Q: What does transition-state theory on PBEsol with r2SCAN+rVV10's prefactor give for Cr/Ir(100), single adatom at a close-packed step (remark: the same calculation in r2SCAN+rVV10 missed its lab check on barriers; the prefactor is assumed, and may be tenfold off)?
A: The per-path rate constant for interlayer exchange down the step at 25 °C is 2e-09 s⁻¹, the per-path rate constant for interlayer exchange down the step at 100 °C is 3.8e-05 s⁻¹, the per-path rate constant for interlayer exchange down the step at 250 °C is 3.0 s⁻¹ and the per-path rate constant for interlayer exchange down the step at 400 °C is 1500 s⁻¹.

Task: estimate the transition-state theory on RPBE with r2SCAN+rVV10's prefactor result for Nb/Pt(100), single adatom at a close-packed step (remark: the same calculation in r2SCAN+rVV10 missed its lab check on barriers; the adatom is metastable, as it's lower once it enters or rearranges the surface; the prefactor is assumed, and may be tenfold off; only a scale, as the barrier is under 3 kT).
Answer: per-path rate constant for interlayer exchange down the step at 400 °C 3.2e+11 s⁻¹

Q: What does transition-state theory on r2SCAN+rVV10 with RPBE's prefactor give for a single Hf adatom at an A step (with a square microfacet) of Ni(111) (remark: this method missed its lab check on barriers; the prefactor is assumed, and may be tenfold off)?
A: The per-path rate constant for interlayer exchange down the step at 25 °C is 6.4e+08 s⁻¹, the per-path rate constant for interlayer exchange down the step at 100 °C is 3.1e+09 s⁻¹, the per-path rate constant for interlayer exchange down the step at 250 °C is 1.9e+10 s⁻¹ and the per-path rate constant for interlayer exchange down the step at 400 °C is 5.1e+10 s⁻¹.

Task: estimate the transition-state theory on RPBE result for an individual Au adatom at the Co(0001) B-step with triangular microfacets (remark: the same calculation in r2SCAN+rVV10 missed its lab check on barriers; a lower route may have been missed; the prefactor is assumed, and may be tenfold off).
Answer: per-path rate constant for interlayer exchange down the step at 25 °C 4800 s⁻¹, per-path rate constant for interlayer exchange down the step at 100 °C 220000 s⁻¹, per-path rate constant for interlayer exchange down the step at 250 °C 1.8e+07 s⁻¹ and per-path rate constant for interlayer exchange down the step at 400 °C 2e+08 s⁻¹

Q: What does transition-state theory on PBEsol with r2SCAN+rVV10's prefactor give for a single Mg adatom at a B step (with a triangular microfacet) of Au(111) (remark: the same calculation in r2SCAN+rVV10 missed its lab check on barriers; the prefactor is assumed, and may be tenfold off; only a scale, as the barrier is under 3 kT)?
A: The per-path rate constant for interlayer exchange down the step at 250 °C is 1.3e+11 s⁻¹ and the per-path rate constant for interlayer exchange down the step at 400 °C is 2.4e+11 s⁻¹.

Q: What does transition-state theory on RPBE with PBEsol's prefactor give for Ni/Ta(110), single adatom at a close-packed step (remark: the same calculation in r2SCAN+rVV10 missed its lab check on barriers; the prefactor is assumed, and may be tenfold off)?
A: The per-path rate constant for interlayer exchange down the step at 25 °C is 0.00092 s⁻¹, the per-path rate constant for interlayer exchange down the step at 100 °C is 1.1 s⁻¹, the per-path rate constant for interlayer exchange down the step at 250 °C is 3400 s⁻¹ and the per-path rate constant for interlayer exchange down the step at 400 °C is 300000 s⁻¹.

Task: estimate the transition-state theory on PBEsol result for a single Rh adatom at an A-type step on Rh(111) with Zn in every other edge site (remark: the same calculation in r2SCAN+rVV10 missed its lab check on barriers; the added element's arrangement is assumed; the prefactor is assumed, and may be tenfold off).
Answer: per-path rate constant for interlayer exchange down the step at 25 °C 9.7e+08 s⁻¹, per-path rate constant for interlayer exchange down the step at 100 °C 5.4e+09 s⁻¹, per-path rate constant for interlayer exchange down the step at 250 °C 3.9e+10 s⁻¹ and per-path rate constant for interlayer exchange down the step at 400 °C 1.2e+11 s⁻¹

Q: What does transition-state theory on r2SCAN+rVV10 with PBEsol's prefactor give for an individual Rh adatom at the Hf(0001) B-step with triangular microfacets (remark: this method missed its lab check on barriers; the program warned about an electronic state; the slab's magnetism may be an artefact; the prefactor is assumed, and may be tenfold off)?
A: The per-path rate constant for interlayer exchange down the step at 25 °C is 210 s⁻¹, the per-path rate constant for interlayer exchange down the step at 100 °C is 23000 s⁻¹, the per-path rate constant for interlayer exchange down the step at 250 °C is 4.8e+06 s⁻¹ and the per-path rate constant for interlayer exchange down the step at 400 °C is 9.4e+07 s⁻¹.

Q: What does transition-state theory on RPBE with r2SCAN+rVV10's prefactor give for a single Cu adatom at a B step (with a triangular microfacet) of Zn(0001) (remark: the same calculation in r2SCAN+rVV10 missed its lab check on barriers; the prefactor is assumed, and may be tenfold off; only a scale, as the barrier is under 3 kT)?
A: The per-path rate constant for interlayer exchange down the step at 25 °C is 7.2e+11 s⁻¹, the per-path rate constant for interlayer exchange down the step at 100 °C is 9.3e+11 s⁻¹, the per-path rate constant for interlayer exchange down the step at 250 °C is 1.2e+12 s⁻¹ and the per-path rate constant for interlayer exchange down the step at 400 °C is 1.4e+12 s⁻¹.

Q: What does transition-state theory on RPBE with PBEsol's prefactor give for a single Mn adatom at a B step (with a triangular microfacet) of Ru(0001) (remark: the same calculation in r2SCAN+rVV10 missed its lab check on barriers; the prefactor is assumed, and may be tenfold off)?
A: The per-path rate constant for interlayer exchange down the step at 25 °C is 0.0022 s⁻¹, the per-path rate constant for interlayer exchange down the step at 100 °C is 2.3 s⁻¹, the per-path rate constant for interlayer exchange down the step at 250 °C is 6600 s⁻¹ and the per-path rate constant for interlayer exchange down the step at 400 °C is 540000 s⁻¹.

Q: What does transition-state theory on r2SCAN+rVV10 with PBEsol's prefactor give for a single Sb adatom at a close-packed step of Nb(110) (remark: this method missed its lab check on barriers; the program warned about an electronic state; the slab's magnetism may be an artefact; the prefactor is assumed, and may be tenfold off)?
A: The per-path rate constant for interlayer exchange down the step at 25 °C is 440 s⁻¹, the per-path rate constant for interlayer exchange down the step at 100 °C is 37000 s⁻¹, the per-path rate constant for interlayer exchange down the step at 250 °C is 5.9e+06 s⁻¹ and the per-path rate constant for interlayer exchange down the step at 400 °C is 9.8e+07 s⁻¹.

Q: What does transition-state theory on PBEsol give for an individual Sb adatom at the Pd(111) B-step with triangular microfacets (remark: the same calculation in r2SCAN+rVV10 missed its lab check on barriers; the program warned about an electronic state; the prefactor is assumed, and may be tenfold off; only a scale, as the barrier is under 3 kT)?
A: The per-path rate constant for interlayer exchange down the step at 25 °C is 3e+11 s⁻¹, the per-path rate constant for interlayer exchange down the step at 100 °C is 4.5e+11 s⁻¹, the per-path rate constant for interlayer exchange down the step at 250 °C is 7.1e+11 s⁻¹ and the per-path rate constant for interlayer exchange down the step at 400 °C is 9.2e+11 s⁻¹.